[HSE06 on r2SCAN geometries] amorphous InGaZnO4, O atom (bonded to 4 Zn; 2.98 Å from the defect) at an O vacancy holding two H (charge +2; as one H on metal and a hydroxyl; the missing O was bonded to 3 In and 1 Zn; nearest metals In at 2.0 Å, In at 2.3 Å, In at 2.4 Å, Zn at 2.4 Å and Zn at 3.0 Å) (remark: such values missed their lab check; a learned potential made the glass): oxygen-17 quadrupolar coupling C_Q = 3.69 MHz